DFT results

Formula  Symmetry  Method  Formation energy per atom [eV atom⁻¹]
Ba1 Na4 Sb2  R-3m  r²SCAN  -0.78